Calculated properties

| Crystal | Case | Theory | Remark | Result |
|---|---|---|---|---|
| H-free amorphous silicon oxycarbide with 9 at.% C (Si42C10O64 model) | reaction Si-C + NH3 → Si-NH2 + H-C of one molecule with one Si-C bond, at one 1.96 Å bond picked for a low product, with the attacked Si bonded to 3 O and 1 C, and the leaving C to 4 Si at angles of 105°, 106° and 127° to the bond, with the molecule beside it, before it reacts | r2SCAN+rVV10 | the glass is a bond-switching model; other bonds change too | r(Si_attacked–C_leaving) 1.92 Å; distance between the attacked Si and the N of the molecule 3.05 Å; distance d(N–H) between the molecule's N and the H being transferred 1.02 Å; leaving C–transferred H separation 5.89 Å |
| polar o-phase (Pca21) Hf0.5Zr0.5O2 (101) film with 8 layers of metal ions and vacuum on both sides | polar axis c, Hf and Zr in alternate planes, in-plane lattice relaxed, with areas as cut, with 1 × (OH⁻ added on the positive face and H⁺ added on the negative face) per 37 Å² cell | HSE06 on r2SCAN+rVV10 geometries | not checked against measurements | surface energy γ (mean of both faces, relative to the crystal and free H2O at 0 K) 1.1 J m-2; ΔE vs. bulk m-phase (P21/c) and free H2O at 0 K 384.5 meV per cation; total energy of the corresponding bulk phase relative to the bulk m-phase (P21/c) 66.5 meV per cation |
| gas-phase reaction CH2CHCHCH2 → CH2CCCH2 + H2 | - | r2SCAN-D4//PBE0-D3(BJ) | not checked against measurements | ΔH_rxn at 298 K 197.9 kJ mol⁻¹ |
| Mo (110), bare | reaction SiH3(NiPr2) → SiH2(NiPr2)* + H* (SiH3(NiPr2) = (diisopropylamino)silane) at a full inhibitor layer of butanethiol (bound by BuSH → C4H9S* + ½ H2; 5.9 per nm²), supercell area 1.54 nm², p_gas = 10 Pa | transition-state theory on r2SCAN+rVV10 | not checked against measurements; from a constrained structure, not a true saddle; the inhibitors move aside, over an unknown barrier; the top may be a constrained point on the way into the layer; with estimated vibrations | activation energy for reaction out of the adsorbed state from the Arrhenius equation at 250 °C 3.53 eV; log10 of the prefactor of the reaction from the adsorbed state in s⁻¹ at 250 °C 12.1; log10 of the rate constant from the adsorbed state in s⁻¹ at 250 °C -21.9; log10 of the reactive uptake coefficient at 250 °C -36.7 |
| electron-induced dipolar dissociation of gaseous CF2I2 into I⁻ and CF2I⁺ | - | PBE0-D3(BJ)//ωB97X-D3(BJ) | not checked against measurements | minimum energy thermochemically required for the reaction at 0 K 7.13 eV |
| extra sodium atom in a bond-switched, ordinary-density glassy SiO2 model | ensemble mean over amorphous models, lowest-energy site in each | PBEsol on r2SCAN geometries | not checked against measurements; the glass is a bond-switching model; charge or spin leaves the guest in some cells | (+/0) defect level above the top of the valence band 5.17 eV |
| HF binding to [ZrF(OH)(H2O)6]²⁺ in water (giving [ZrF2(H2O)6]²⁺ + H2O) | - | ωB97M-V/SMD//B3LYP-D4 with no outer waters | not checked against measurements, and ωB97M-V/SMD's mean absolute error on binding constants is 8.1 log units | log_10 K (25 °C) 9.5; standard Gibbs free energy change for the reaction at 25 °C -54.3 kJ mol⁻¹ |
| FSG dielectric (SiOF) with [F] = 7 at.% (Si36F8O68) | reaction Si-O + NH3 → Si-NH2 + H-O of one molecule with one Si-O bond, attack at the Si of one SiO4 unit, 1.62 Å bond taken as typical, leaving O shared by 2 Si with a bridging angle of 150° | r2SCAN on r2SCAN+rVV10 geometries | barely checked against measurements; the glass is a bond-switching model; probably about 0.2 eV too low, to judge by coupled cluster on molecules | relative TS energy ΔETS (w.r.t. the gas-phase reactant and guest-free glass) 1.71 eV; Ea (from the molecule's lowest state next to the bond) 1.88 eV |